crystal, space group, system, observed, theory, ionization potential [eV]
4H-stannic sulfide, -, "2D form, 2 layers thick", "SnS2 (P-3m1): ionisation energy = 6.44 eV (single crystal, 300 K, slight surface contamination, possible band bending, XPS)", HSE06@PBE, 7.27
monoclinic ordered AlP0.2As0.8 (010) surface, "Cm, #8", t_film = 4.0 Å, -, PBEsol, 5.72
Na2Zn2S3, P21/c, "(010) surface, 3.5 Å film", -, SCAN, 4.95
rhombohedral BaHgO2 (11-20) surface, "R-3m, #166", t_film = 8.4 Å, -, PBE, 4.19